rock-salt yttrium monoselenide, r2SCAN-relaxed structure by r2SCAN+SOC + Boltzmann transport with a constant mean free path (remark: not checked against measurements; the lattice has imaginary phonons at 295 K in one or more functionals) => Δρ⊥/ρ0 (orbital, averaged over three axes, Bλ = 100 T·nm) 0.65 %, Δρ⊥/ρ0 (orbital, averaged over three axes, Bλ = 1000 T·nm) 12 %, longitudinal Lorentz-force magnetoresistance Δρ/ρ0 (three-axis mean, B × mean free path = 100 T nm) 0.28 %, longitudinal Lorentz-force magnetoresistance Δρ/ρ0 (three-axis mean, B × mean free path = 1000 T nm) 2.5 %
HfBi2 (space group Pnnm), r2SCAN structure, axes c < a < b by PBEsol + Boltzmann transport with a constant mean free path (remark: not checked against measurements; without dispersion, so weakly bound layers or chains may lie too far apart) => Δρ⊥/ρ0 (orbital, averaged over three axes, Bλ = 100 T·nm) 5.4 %, Δρ⊥/ρ0 (orbital, averaged over three axes, Bλ = 1000 T·nm) 110 %, longitudinal Lorentz-force magnetoresistance Δρ/ρ0 (three-axis mean, B × mean free path = 100 T nm) 1.5 %, longitudinal Lorentz-force magnetoresistance Δρ/ρ0 (three-axis mean, B × mean free path = 1000 T nm) 13 %